Relaxed structures from a DFT study of Ta on Si's site at the 90° Shockley partial in Si (Fd-3m)

They can include metastable forms and reference structures, such as a clean host or a free molecule. Learned potentials proposed many of the starting structures, and made any amorphous part.

The defect in the dipole's cell (Si575Ta, net moment 1 μB), relaxed in r2SCAN:
576
Lattice="18.8602 -18.9094 0.0129 21.0645 18.9094 -0.0214 0 0 15.3992" pbc="T T T"
Si 19.635 -16.151 0.029
Si 21.824 -15.354 0.026
Si 15.077 -12.982 0.02
Si 21.733 -12.999 0.017
Si 17.298 -12.195 0.02
Si 23.917 -12.177 0.013
Si 10.555 -9.843 0.016
Si 17.267 -9.829 0.015
Si 23.886 -9.84 0.006
Si 19.493 -9.048 0.012
Si 19.525 -6.687 0.011
Si 28.306 -6.016 0.003
Si 8.257 -5.88 0.014
Si 15.075 -5.886 0.006
Si 21.754 -5.901 0.006
Si 28.301 -3.695 -0.002
Si 34.76 -3.594 0.023
Si 8.181 -3.508 0.003
Si 15.173 -3.522 0.004
Si 21.866 -3.541 0.006
Si 30.506 -2.998 0.023
Si 3.669 -2.759 0.028
Si 17.449 -2.75 0.003
Si 24.103 -2.754 -0.003
Si 17.753 -0.402 0.012
Si 36.594 -0.403 0.039
Si 1.07 0.396 0.048
Si 19.996 0.399 -0.005
Si 20.275 2.749 0.005
Si 34.013 2.74 0.028
Si 7.34 2.786 0.005
Si 13.75 2.893 0.015
Si 22.528 3.539 0.007
Si 29.365 3.464 0.019
Si 15.96 3.606 0.005
Si 36.228 3.56 0.011
Si 16.019 5.941 0.007
Si 22.627 5.899 0.004
Si 29.377 5.853 0.002
Si 18.229 6.714 0.002
Si 24.873 6.67 0.009
Si 31.624 6.671 0.002
Si 24.897 9.04 0.006
Si 18.245 9.061 0.007
Si 13.843 9.826 0.018
Si 27.131 9.826 0.017
Si 20.454 9.852 0.001
Si 13.81 12.161 0.046
Si 20.413 12.208 0.003
Si 27.101 12.203 0.006
Si 15.994 12.97 0.007
Si 22.624 12.995 0.001
Si 22.524 15.353 0.004
Si 18.067 16.149 0.01
Si 3.338 -0.4 0.092
Si 7.627 0.425 0.077
Si 34.331 0.372 0.061
Si 30.539 -0.703 0.262
Si 13.353 0.612 0.263
Si 11.139 0.614 1.256
Si 11.72 -3.42 1.809
Si 10.582 2.864 1.761
Si 18.424 -12.983 1.945
Si 25.023 -12.967 1.924
Si 13.941 -12.196 1.946
Si 20.632 -12.197 1.94
Si 13.916 -9.819 1.934
Si 20.6 -9.84 1.935
Si 27.183 -9.831 1.904
Si 29.402 -9.109 1.923
Si 9.434 -9.034 1.947
Si 16.152 -9.036 1.942
Si 22.808 -9.045 1.933
Si 29.388 -6.792 1.928
Si 16.178 -6.666 1.942
Si 22.84 -6.694 1.93
Si 9.435 -6.631 1.934
Si 18.424 -5.896 1.936
Si 25.057 -5.915 1.919
Si 11.688 -5.818 1.872
Si 25.16 -3.561 1.918
Si 18.529 -3.534 1.937
Si 27.384 -2.797 1.939
Si 33.668 -2.8 1.947
Si 14.06 -2.697 1.908
Si 20.781 -2.747 1.925
Si 28.011 -0.497 1.91
Si 33.089 -0.502 1.906
Si 21.073 -0.398 1.909
Si 23.354 0.38 1.856
Si 37.686 0.411 1.937
Si 23.649 2.731 1.914
Si 4.073 2.758 1.941
Si 16.976 2.757 1.934
Si 30.559 2.752 1.936
Si 19.204 3.548 1.93
Si 25.951 3.468 1.912
Si 32.833 3.526 1.947
Si 6.226 3.602 1.909
Si 12.717 3.727 1.92
Si 19.303 5.904 1.927
Si 26.006 5.851 1.918
Si 32.777 5.899 1.93
Si 12.738 6.033 1.928
Si 14.951 6.741 1.931
Si 21.528 6.697 1.926
Si 8.342 6.757 1.861
Si 28.274 9.024 1.939
Si 14.95 9.07 1.939
Si 21.556 9.057 1.927
Si 23.782 9.843 1.927
Si 17.147 9.855 1.929
Si 17.103 12.201 1.931
Si 23.751 12.209 1.928
Si 19.297 12.995 1.927
Si 25.975 13.008 1.93
Si 19.191 15.347 1.925
Si 21.38 16.145 1.925
Si 21.061 18.504 1.938
Si 16.32 -16.135 1.955
Si 18.523 -15.341 1.954
Si 31.566 -5.984 1.995
Si 31.519 -3.645 2.028
Si 4.826 -3.535 1.955
Si 7.051 -2.706 1.961
Si 14.536 -0.371 2.009
Si 4.47 0.411 2.011
Si 16.756 0.403 1.958
Si 28.266 6.619 1.953
Si 6.785 -0.341 2.113
Ta 30.552 0.283 2.466
Si 11.236 -0.341 3.466
Si 26.649 0.31 3.707
Si 9.471 3.677 3.696
Si 26.091 -9.075 3.836
Si 26.094 -6.747 3.846
Si 12.794 -6.621 3.829
Si 21.862 -3.547 3.843
Si 24.091 -2.76 3.834
Si 10.657 -2.646 3.757
Si 24.383 -0.411 3.788
Si 36.595 -0.4 3.835
Si 34.307 0.379 3.773
Si 20.287 2.749 3.849
Si 13.692 2.781 3.825
Si 22.542 3.535 3.835
Si 22.639 5.9 3.842
Si 9.452 6.001 3.763
Si 18.211 6.692 3.849
Si 24.888 6.674 3.837
Si 11.646 6.766 3.849
Si 18.235 9.044 3.848
Si 24.914 9.053 3.844
Si 27.144 12.251 3.849
Si 22.613 12.985 3.85
Si 22.507 15.343 3.848
Si 18.084 16.155 3.846
Si 19.644 -16.144 3.879
Si 21.831 -15.344 3.877
Si 15.08 -12.986 3.87
Si 21.735 -12.993 3.866
Si 17.301 -12.199 3.871
Si 23.928 -12.198 3.859
Si 10.55 -9.857 3.871
Si 23.891 -9.855 3.855
Si 17.271 -9.835 3.863
Si 19.495 -9.054 3.86
Si 12.781 -9.019 3.853
Si 19.527 -6.694 3.855
Si 28.311 -6.045 3.853
Si 15.058 -5.862 3.865
Si 21.752 -5.903 3.852
Si 8.32 -5.8 3.868
Si 28.328 -3.737 3.855
Si 34.777 -3.58 3.868
Si 15.132 -3.487 3.869
Si 8.306 -3.386 3.859
Si 3.644 -2.767 3.87
Si 17.427 -2.739 3.863
Si 3.322 -0.406 3.88
Si 17.735 -0.391 3.916
Si 1.086 0.405 3.861
Si 13.436 0.425 3.901
Si 20.009 0.397 3.862
Si 27.036 2.653 3.858
Si 34.016 2.745 3.858
Si 7.296 2.889 3.86
Si 29.381 3.347 3.941
Si 15.909 3.554 3.853
Si 36.233 3.558 3.858
Si 29.386 5.781 3.891
Si 15.997 5.907 3.853
Si 31.621 6.652 3.862
Si 11.638 9.085 3.854
Si 13.849 9.83 3.865
Si 20.444 9.841 3.851
Si 27.153 9.857 3.852
Si 13.824 12.159 3.885
Si 20.405 12.198 3.85
Si 16.001 12.981 3.856
Si 30.445 -2.814 3.982
Si 7.7 0.599 4.129
Si 29.795 -0.621 4.711
Si 9.905 0.603 5.128
Si 27.608 -0.646 5.602
Si 10.449 2.846 5.629
Si 11.709 -3.429 5.742
Si 23.343 0.395 5.732
Si 8.358 6.742 5.713
Si 16.31 -16.143 5.808
Si 18.515 -15.351 5.807
Si 18.418 -12.993 5.799
Si 25.024 -12.949 5.797
Si 13.946 -12.196 5.793
Si 20.626 -12.208 5.794
Si 20.588 -9.854 5.788
Si 13.918 -9.821 5.776
Si 27.196 -9.835 5.756
Si 22.794 -9.067 5.779
Si 29.402 -9.073 5.789
Si 9.429 -9.04 5.794
Si 16.154 -9.04 5.785
Si 29.399 -6.751 5.796
Si 16.184 -6.674 5.779
Si 22.81 -6.723 5.779
Si 9.431 -6.639 5.79
Si 25.018 -5.961 5.771
Si 31.594 -5.981 5.823
Si 18.429 -5.901 5.779
Si 11.68 -5.825 5.767
Si 4.81 -3.552 5.785
Si 25.07 -3.631 5.773
Si 18.539 -3.542 5.775
Si 27.275 -2.936 5.767
Si 33.703 -2.78 5.795
Si 7.02 -2.709 5.775
Si 14.02 -2.692 5.818
Si 20.791 -2.749 5.769
Si 21.093 -0.401 5.77
Si 33.423 -0.415 5.77
Si 4.309 0.406 5.832
Si 16.6 0.408 5.84
Si 37.708 0.407 5.753
Si 23.624 2.745 5.766
Si 4.077 2.771 5.789
Si 16.965 2.75 5.779
Si 19.2 3.54 5.77
Si 25.904 3.505 5.754
Si 32.867 3.52 5.806
Si 6.236 3.626 5.803
Si 12.663 3.578 5.753
Si 12.708 5.922 5.758
Si 19.302 5.9 5.772
Si 25.988 5.876 5.767
Si 32.789 5.893 5.785
Si 28.245 6.643 5.785
Si 14.918 6.698 5.776
Si 21.531 6.687 5.768
Si 14.934 9.04 5.784
Si 21.556 9.048 5.771
Si 28.265 9.037 5.777
Si 17.14 9.826 5.771
Si 23.782 9.83 5.77
Si 17.107 12.171 5.767
Si 23.746 12.197 5.771
Si 19.296 12.99 5.774
Si 25.967 12.993 5.771
Si 19.198 15.347 5.771
Si 21.389 16.146 5.775
Si 21.104 18.512 5.771
Si 31.573 -3.651 5.852
Si 6.519 -0.375 5.889
Si 14.275 -0.333 5.945
Si 30.652 2.666 5.898
Si 31.238 0.357 6.237
Si 9.809 -0.374 7.316
Si 10.405 -2.68 7.6
Si 24.413 -0.413 7.643
Si 26.706 0.333 7.568
Si 9.466 3.669 7.588
Si 9.444 5.991 7.639
Si 19.644 -16.148 7.732
Si 21.831 -15.349 7.728
Si 15.074 -12.989 7.724
Si 21.74 -12.992 7.718
Si 17.295 -12.198 7.724
Si 23.925 -12.166 7.714
Si 10.549 -9.858 7.72
Si 17.263 -9.833 7.716
Si 23.899 -9.825 7.707
Si 19.488 -9.051 7.712
Si 12.785 -9.045 7.702
Si 26.107 -9.047 7.682
Si 12.815 -6.66 7.678
Si 19.517 -6.691 7.71
Si 26.125 -6.708 7.694
Si 8.254 -5.88 7.713
Si 15.072 -5.891 7.706
Si 21.744 -5.905 7.704
Si 28.339 -5.945 7.715
Si 28.383 -3.6 7.721
Si 34.802 -3.63 7.693
Si 8.179 -3.508 7.703
Si 15.172 -3.525 7.703
Si 21.846 -3.546 7.704
Si 3.669 -2.759 7.726
Si 17.447 -2.752 7.7
Si 24.077 -2.76 7.694
Si 17.756 -0.403 7.705
Si 36.715 -0.407 7.7
Si 20 0.398 7.681
Si 34.504 0.372 7.671
Si 20.274 2.749 7.698
Si 27.022 2.69 7.665
Si 34.02 2.712 7.734
Si 7.339 2.787 7.704
Si 13.753 2.891 7.713
Si 29.332 3.435 7.734
Si 22.526 3.538 7.693
Si 15.963 3.604 7.701
Si 36.228 3.556 7.721
Si 29.363 5.831 7.713
Si 16.022 5.939 7.699
Si 22.626 5.898 7.697
Si 31.609 6.65 7.705
Si 11.65 6.731 7.678
Si 18.231 6.713 7.698
Si 24.873 6.668 7.696
Si 24.895 9.038 7.7
Si 11.646 9.052 7.682
Si 18.246 9.061 7.7
Si 13.848 9.825 7.709
Si 20.456 9.849 7.698
Si 27.13 9.822 7.705
Si 13.822 12.159 7.733
Si 20.415 12.205 7.699
Si 27.099 12.201 7.7
Si 16.015 12.944 7.691
Si 22.625 12.992 7.699
Si 22.524 15.351 7.7
Si 18.097 16.138 7.701
Si 30.595 -2.852 7.824
Si 3.343 -0.4 7.795
Si 1.08 0.398 7.756
Si 7.622 0.424 7.779
Si 13.358 0.61 7.962
Si 31.155 -0.625 8.397
Si 11.142 0.613 8.954
Si 33.333 -0.608 9.436
Si 11.721 -3.419 9.508
Si 10.584 2.862 9.459
Si 18.423 -12.987 9.645
Si 25.024 -12.968 9.624
Si 13.897 -12.249 9.645
Si 20.63 -12.2 9.64
Si 13.893 -9.857 9.634
Si 20.596 -9.844 9.634
Si 27.186 -9.833 9.602
Si 16.133 -9.059 9.642
Si 29.404 -9.114 9.618
Si 9.43 -9.033 9.644
Si 22.804 -9.048 9.632
Si 29.398 -6.797 9.62
Si 16.166 -6.682 9.642
Si 22.83 -6.698 9.627
Si 9.434 -6.63 9.633
Si 18.412 -5.905 9.636
Si 25.044 -5.919 9.617
Si 11.687 -5.817 9.571
Si 25.129 -3.568 9.617
Si 18.516 -3.542 9.638
Si 33.743 -2.903 9.64
Si 20.765 -2.752 9.626
Si 27.344 -2.8 9.64
Si 14.062 -2.697 9.608
Si 21.041 -0.399 9.616
Si 27.576 -0.44 9.576
Si 23.304 0.391 9.571
Si 23.623 2.74 9.615
Si 4.074 2.757 9.642
Si 16.98 2.758 9.633
Si 32.731 3.389 9.641
Si 19.208 3.547 9.63
Si 25.916 3.489 9.613
Si 6.226 3.6 9.609
Si 12.719 3.724 9.617
Si 32.721 5.806 9.627
Si 19.304 5.905 9.627
Si 25.991 5.867 9.62
Si 12.741 6.029 9.624
Si 28.249 6.638 9.648
Si 14.956 6.733 9.624
Si 21.53 6.694 9.625
Si 8.343 6.756 9.56
Si 28.265 9.036 9.633
Si 14.957 9.059 9.628
Si 21.555 9.056 9.627
Si 17.153 9.848 9.628
Si 23.782 9.839 9.626
Si 17.112 12.192 9.63
Si 23.749 12.207 9.629
Si 19.304 12.989 9.628
Si 25.972 13.006 9.627
Si 19.2 15.34 9.627
Si 21.386 16.142 9.627
Si 21.068 18.501 9.649
Si 16.324 -16.143 9.657
Si 18.525 -15.344 9.656
Si 31.59 -6.033 9.699
Si 31.574 -3.712 9.74
Si 4.822 -3.536 9.655
Si 7.048 -2.707 9.661
Si 14.544 -0.371 9.708
Si 4.463 0.409 9.72
Si 16.766 0.403 9.658
Si 37.696 0.404 9.652
Si 30.378 2.652 9.716
Si 6.78 -0.342 9.816
Si 29.762 0.35 9.955
Si 11.24 -0.341 11.164
Si 9.471 3.673 11.394
Si 26.085 -9.085 11.533
Si 12.777 -9.023 11.549
Si 26.083 -6.759 11.54
Si 12.793 -6.623 11.527
Si 28.298 -6.065 11.536
Si 28.316 -3.76 11.537
Si 21.843 -3.552 11.545
Si 24.066 -2.764 11.536
Si 10.658 -2.645 11.455
Si 24.295 -0.409 11.523
Si 36.549 -0.416 11.526
Si 34.239 0.337 11.453
Si 26.513 0.362 11.486
Si 33.985 2.709 11.543
Si 13.694 2.782 11.525
Si 22.539 3.537 11.55
Si 36.209 3.536 11.547
Si 22.636 5.902 11.549
Si 9.452 5.996 11.46
Si 24.884 6.676 11.549
Si 11.646 6.757 11.545
Si 11.64 9.073 11.547
Si 24.912 9.055 11.549
Si 27.142 12.256 11.548
Si 19.642 -16.149 11.582
Si 21.829 -15.348 11.578
Si 15.064 -13.006 11.564
Si 21.732 -12.998 11.566
Si 17.288 -12.212 11.566
Si 23.924 -12.204 11.558
Si 10.548 -9.86 11.564
Si 23.886 -9.861 11.553
Si 17.262 -9.846 11.561
Si 19.487 -9.061 11.558
Si 19.519 -6.701 11.554
Si 15.056 -5.864 11.565
Si 21.742 -5.908 11.55
Si 8.319 -5.798 11.566
Si 34.804 -3.613 11.593
Si 15.131 -3.488 11.57
Si 8.306 -3.385 11.557
Si 3.642 -2.77 11.574
Si 17.426 -2.739 11.567
Si 3.31 -0.41 11.591
Si 17.737 -0.39 11.626
Si 1.068 0.398 11.583
Si 13.44 0.426 11.599
Si 20.012 0.398 11.583
Si 26.987 2.693 11.573
Si 20.285 2.75 11.556
Si 7.296 2.886 11.559
Si 15.911 3.555 11.553
Si 29.355 5.837 11.601
Si 15.998 5.907 11.554
Si 31.608 6.646 11.556
Si 18.213 6.693 11.552
Si 18.234 9.045 11.554
Si 13.86 9.793 11.562
Si 20.444 9.84 11.554
Si 27.148 9.866 11.551
Si 13.844 12.109 11.581
Si 20.403 12.197 11.557
Si 16.012 12.953 11.567
Si 22.612 12.984 11.554
Si 22.504 15.342 11.555
Si 18.094 16.146 11.553
Si 30.45 -2.899 11.653
Si 29.314 3.442 11.653
Si 7.702 0.596 11.829
Si 29.862 -0.651 12.097
Si 9.908 0.603 12.826
Si 27.707 -0.637 13.22
Si 10.449 2.846 13.329
Si 11.71 -3.427 13.441
Si 27.282 -2.923 13.438
Si 8.356 6.732 13.41
Si 16.294 -16.151 13.5
Si 18.504 -15.358 13.502
Si 18.412 -12.998 13.494
Si 25.021 -12.955 13.496
Si 13.943 -12.197 13.487
Si 20.62 -12.212 13.491
Si 20.585 -9.856 13.485
Si 13.918 -9.821 13.473
Si 27.189 -9.847 13.452
Si 22.792 -9.068 13.476
Si 29.397 -9.093 13.48
Si 9.43 -9.035 13.489
Si 16.154 -9.041 13.484
Si 29.387 -6.777 13.479
Si 16.184 -6.674 13.479
Si 22.81 -6.722 13.475
Si 9.433 -6.636 13.487
Si 25.019 -5.957 13.463
Si 31.596 -6.048 13.505
Si 18.43 -5.901 13.48
Si 11.681 -5.823 13.465
Si 31.567 -3.736 13.503
Si 4.811 -3.553 13.488
Si 25.074 -3.62 13.461
Si 18.54 -3.542 13.479
Si 33.675 -2.8 13.494
Si 7.021 -2.71 13.475
Si 14.02 -2.69 13.518
Si 20.792 -2.749 13.478
Si 21.097 -0.401 13.499
Si 33.37 -0.439 13.49
Si 4.311 0.403 13.533
Si 16.598 0.411 13.546
Si 23.351 0.394 13.495
Si 37.622 0.391 13.477
Si 23.624 2.746 13.485
Si 30.628 2.706 13.545
Si 4.076 2.767 13.489
Si 16.964 2.753 13.482
Si 19.2 3.541 13.476
Si 25.904 3.507 13.497
Si 32.858 3.523 13.49
Si 6.235 3.621 13.503
Si 12.664 3.579 13.452
Si 12.707 5.923 13.459
Si 19.3 5.901 13.476
Si 25.987 5.881 13.484
Si 32.786 5.896 13.477
Si 14.919 6.693 13.481
Si 21.529 6.688 13.474
Si 28.233 6.68 13.498
Si 14.935 9.033 13.494
Si 21.555 9.049 13.476
Si 28.259 9.062 13.482
Si 17.138 9.827 13.482
Si 23.782 9.831 13.476
Si 17.103 12.174 13.49
Si 23.746 12.197 13.474
Si 19.291 12.994 13.482
Si 25.967 12.992 13.475
Si 19.191 15.353 13.487
Si 21.382 16.147 13.484
Si 21.051 18.507 13.486
Si 6.521 -0.376 13.59
Si 14.274 -0.331 13.647
Si 31.16 0.381 13.683
Si 9.812 -0.374 15.014
Si 10.406 -2.68 15.299
Si 26.915 0.271 15.323
Si 9.466 3.669 15.288
Si 9.443 5.991 15.339
Si 26.092 -9.073 15.379
Si 12.793 -9.035 15.399
Si 12.818 -6.653 15.375
Si 26.095 -6.742 15.389
Si 24.535 -0.42 15.359
Si 27.078 2.655 15.376
Si 11.648 6.733 15.379
Si 11.641 9.054 15.385
